Computed values

| compound | space group | case | theory | remark | result | observed |
|---|---|---|---|---|---|---|
| AlBiO₃ | Pcca | - | r2SCAN+rVV10 | - | crystal density 7.15 g cm⁻³; decomposition energy (negative if stable) 48 meV/atom; cohesive energy 5.27 eV/atom | AlBiO3 (perovskite, R3c): density = 8.201 g/cm³ (from unit-cell volume) |
| Sn₃GeO₅ | Cc | spin-unpolarized | r2SCANh | - | ΔEf -1.45 eV/atom | - |
| Ru₃LaB₂(213̄1) surface | P6/mmm | - | DFT-r2SCAN | - | E_vac − EF 3.46 eV | - |
| Ni2PdP | Cmcm | (010) surface, no spin | DFT-r2SCAN | - | E_vac − EF 4.64 eV | - |
| Mo₇Nb₈SbO₃₂ | Fmmm | - | r2SCAN+U | the magnetic order is undecided | maximum local magnetic moment 1.72 μ_B; magnetic polarization J 0.06 T; absolute DOS spin polarization at EF 61 %; energetic preference for ferromagnetism over the lowest-lying alternative ordering -65 meV per magnetic atom | - |
| Nd₂SiS | I4₁/amd | - | DFT-HSE06 | 4f levels left out | calculated bandgap energy 0.00 eV | - |
| CrBaP₂O₇ | P1̄ | - | r2SCAN+U | - | maximum local magnetic moment 3.13 μ_B; magnetic polarization J 0.00 T; energetic preference for ferromagnetism over the lowest-lying alternative ordering -1 meV per magnetic atom | - |
| BiAgP₂Se₆ | R3̄ | - | an optimally tuned hybrid (PBE-based, with a spin-orbit correction) | - | calculated direct–fundamental bandgap difference (optimally tuned hybrid functional) 0.00 eV | - |
| Pt₅Tm | Cmmm | - | DFT-r2SCAN | 4f levels left out | calculated bandgap energy 0.00 eV | - |
| OsGd₂(111) surface | Fm3̄m | - | r2SCAN+rVV10 | - | E_vac − EF 2.88 eV | - |
| AgGe3S8F48 | C2/m | - | r2SCAN+rVV10 | - | B0 18 GPa | - |
| BiCoZr(331) surface | F4̄3m | spin-unpolarized | r2SCAN+rVV10 | may be polar | surface energy γ 1.98 J/m² | - |
| Cs2NaGaP2 | Ibam | - | DFT-HSE06 | - | calculated lowest direct bandgap 2.19 eV; calculated band gap with SOC 2.15 eV | - |
| AgYSe₂ | P2₁2₁2₁ | - | r2SCAN+rVV10 | - | B0 59 GPa | - |
| Ni3CoO6 | R-3 | - | DFT-r2SCAN | - | cell volume per atom 8.8 Å³ per atom | - |
| NbNa₂I₆ | P321 | - | r2SCAN+rVV10 | - | B0 16 GPa | - |
| Zr₃ScN | Pm3̄m | isolated Y solute atom | DFT-r2SCAN | - | enthalpy of solution of Y 0.48 eV; dissolution energy of yttrium at saturation 0.48 eV; volume change per Y solute atom 6.0 Å^3 | - |
| Ir₂Ti₂Y(102) surface | I4/mmm | - | DFT-r2SCAN | - | E_vac − EF 3.34 eV | - |
| Hf₈Cr₈CdAg₇S₃₂ | Fmm2 | - | DFT-r2SCAN | - | modulus of elasticity in shear 27 GPa; Young's modulus of elasticity 72 GPa | - |
| ZnCu₂SiSe₂S₂ | P1 | - | r2SCAN+rVV10 | - | B0 82 GPa | - |
| ZrTa3N6 | Ia-3 | (110) surface | DFT-r2SCAN | - | surface energy γ 1.52 J/m² | - |
| pyrite-type CuTe₂(100) surface | - | - | DFT-r2SCAN | - | ΔE_O* (r2SCAN) 1.561 eV; r2SCAN Ead(OOH) 4.38 eV; r2SCAN adsorption energy of O relative to that of OOH -2.82 eV | - |
| ordered BeTe₀.₅Se₀.₅ | P4̄m2 | - | r2SCAN+rVV10 | - | crystal density 4.74 g cm⁻³; decomposition energy (negative if stable) 42 meV/atom; cohesive energy 3.91 eV/atom | - |
| Nb₄PdCo₂S₁₂(403̄) surface | C2/m | spin-unpolarized | DFT-r2SCAN | - | E_vac − EF 6.01 eV | - |
| CoPuSi₂ | P2₁/m | - | DFT-r2SCAN | - | cell volume per atom 16.2 Å³ per atom | - |
| Ga4SiS4 | Pa-3 | - | DFT-r2SCAN | - | crystal density 3.83 g cm⁻³; decomposition energy (negative if stable) 31 meV/atom; cohesive energy 3.75 eV/atom | - |
| Mn₅GeB₂ | I4/mcm | double counting: fixed, kelvin: 600 | r2SCAN+DMFT at 600 K with a fixed double counting | - | magnetic-ion contribution to the states at the poorer edge of the DMFT gap (0 if there is no gap or a wide band sets it) 0.00 % | - |
| ordered MgSnAs₀.₅P₁.₅ | C2 | indium at the tin position (In_Sn) | a hydrogen-like model (on r2SCAN+rVV10's band mass) | a hydrogen-like estimate | acceptor level position above Ev 0.06 eV; ionisation energy of the defect's deepest level with respect to the closer band edge 0.06 eV | - |
| Mn₃Mo₃B₈ | Pmm2 | - | DFT-r2SCAN | the magnetic order is undecided | net magnetic moment μ 0.00 μB/atom | - |
| CuBaO₂(010) surface | Cmcm | - | DFT-r2SCAN | - | valence band maximum below the vacuum level 2.55 eV | - |
| SnSc₄Te₄ | C2/m | - | DFT-HSE06 | - | calculated bandgap energy 0.00 eV | - |
| Al₁₃Cr₄Si₄ | F4̄3m | compare: mixture | DFT-PBEsol | - | V_PBEsol 15.09 Å³ per atom; energy of formation ΔEf (GGA-PBEsol) -0.197 eV/atom; highest PBEsol on-site magnetic moment 0.26 μ_B | - |